Compound, Functional, Hf-Cl bond length in the transition state (breaking bond) [Å], "Transition-state imaginary-mode wavenumber with immobile slab atoms, sign dropped [cm^-1]", net Bader charge of the adsorbate at the transition state [e], Zero-point energy contribution to the forward activation barrier [eV]
reaction Hf(CpH)Cl* → Hf(CpH)* + Cl* on Hf/N-terminated HfN(100), rev-vdW-DF2, 3.66, 51, -0.65, -0.01